First-principles data

With r2SCAN, we obtain for tetragonal La2AgIn7 [P4mm] a volumetric mass density of 7.39 g/cm3.

Calculations on La2Pt4InSn3 [P-4m2] with r2SCAN yield a volumetric mass density of 11.2 g/cm3.

Calculations on tetragonal NiPt8 [I4/mmm] with r2SCAN yield a volumetric mass density of 19.8 g/cm3.

With r2SCAN+U, we obtain for monoclinic CaMn2F10 [C2] a volumetric mass density of 3.01 g/cm3.

Calculations on rhombohedral Ba4La2Ti3Nb2O18 [R-3m] with r2SCAN yield a volumetric mass density of 6.22 g/cm3.

With r2SCAN, we obtain for Sr2Mg4Sn3Ge [P-4m2] a volumetric mass density of 4.32 g/cm3.

Calculations on Ba2AuGa [R3m] with r2SCAN+rVV10 yield a volumetric mass density of 5.63 g/cm3.

Calculations on rhombohedral Sr4AuO6 [R-3c] with r2SCAN yield a volumetric mass density of 6.37 g/cm3.

Calculations on tetragonal LaAg2Sn2 [I4/mmm] with r2SCAN yield a volumetric mass density of 7.97 g/cm3.

Calculations on tetragonal CaPt2GaGe [P4/nmm] with r2SCAN (remark: elastically unstable) yield a volumetric mass density of 10.2 g/cm3.

Calculations on tetragonal Mn2MoGe [I4/mmm] with r2SCAN (remark: elastically unstable) yield a volumetric mass density of 8.11 g/cm3.

With r2SCAN+U, we obtain for monoclinic CoRuF5 [C2/c] a volumetric mass density of 4.65 g/cm3.

With r2SCAN, we obtain for CuTiF6 [I4/mmm] a volumetric mass density of 3.21 g/cm3.

With r2SCAN+rVV10, we obtain for C12H18AgN5O3S [Pmn21] a volumetric mass density of 1.96 g/cm3.

Calculations on rhombohedral Ag7RhF12 [R-3] with r2SCAN yield a volumetric mass density of 6.06 g/cm3.

Calculations on Ca2Pd3ZnSn4 [P-4m2] with r2SCAN yield a volumetric mass density of 6.99 g/cm3.

With r2SCAN, we obtain for Fe5Ga2Al [I4/mmm] (remark: elastically unstable) a volumetric mass density of 7.35 g/cm3.

Calculations on tetragonal ThPb [I41/amd] with r2SCAN yield a volumetric mass density of 11.8 g/cm3. In experiments on it, the density is 12.51 g/cm³ (tetragonal, related to α-ThSi2, X-ray density, X-ray powder diffraction).

Calculations on Ge3SiTe4 [Pmn21] with r2SCAN+rVV10 yield a volumetric mass density of 5.99 g/cm3.

With r2SCAN+rVV10, we obtain for orthorhombic HfP2Se6 [Fdd2] a volumetric mass density of 4.54 g/cm3.

Calculations on hexagonal Ni2Ga [P63/mmc] with r2SCAN yield a volumetric mass density of 9.05 g/cm3.

Calculations on monoclinic In2CrZr2S6 [C2/m] with r2SCAN yield a volumetric mass density of 4.17 g/cm3.

Calculations on orthorhombic HfTi6Bi [Amm2] with r2SCAN yield a volumetric mass density of 7.39 g/cm3.

With r2SCAN, we obtain for CuMgZnF6 [P42nm] (remark: elastically unstable) a volumetric mass density of 4.42 g/cm3.

With r2SCAN, we obtain for trigonal Mg3HfCo8 [P3m1] a volumetric mass density of 7.54 g/cm3.

With r2SCAN, we obtain for Ti8CN3 [C2/m] a volumetric mass density of 4.82 g/cm3.

With r2SCAN, we obtain for orthorhombic Sr2YInS5 [Cmc21] a volumetric mass density of 4.07 g/cm3.

Calculations on tetragonal HoFeSi [P4/nmm] with r2SCAN yield a volumetric mass density of 7.65 g/cm3.

With r2SCAN, we obtain for tetragonal La2Pd3Ga4Si [P-4m2] a volumetric mass density of 7.69 g/cm3.

With r2SCAN+U, we obtain for orthorhombic Ag2GaCrF8 [Cmmm] a volumetric mass density of 4.80 g/cm3.

With r2SCAN, we obtain for cubic YRhPdZn [F-43m] (remark: elastically unstable) a volumetric mass density of 8.89 g/cm3.

With r2SCAN, we obtain for tetragonal Eu3S2F4 [I4/mmm] a volumetric mass density of 6.43 g/cm3.